DFT results

| formula | symmetry | theory | volume [Å³/atom] |
|---|---|---|---|
| hexagonal ThCo2Ni3 | P6/mmm, hexagonal | r²SCAN | 13.7 |